Compound, Symmetry, Method, Bulk modulus B0 [GPa], experiment
KYS2, "R-3m, no. 166", DFT-PBEsol, 47, -
rock salt lithium fluoride, -, DFT-PBEsol, 75, bulk modulus 67.1 GPa
B2 IrGa, -, DFT-PBEsol, 245, -
Li2CuAs, "P63/mmc, no. 194", PET-OMAD-S (machine-learned potential), 54, -
SrCd4, "I4/mmm, no. 139", DFT-r2SCAN, 43, -
cubic hafnium monoboride, -, PET-OMAD-S (machine-learned potential), 178, -
diamond-cubic germanium, -, PBE+D3, 58, "bulk modulus 75 GPa (diamond, single crystal, adiabatic)"
Cu3Au-type NbIr3, -, DFT-r2SCAN, 339, -
HfNbC2, P-3m1, DFT-PBEsol, 255, -
Ta2MoCN2, Amm2, DFT-PBEsol, 325, -
RhO2, P42/mnm, DFT-PBEsol, 269, -
TiSiC2, P-4m2, DFT-PBEsol, 190, -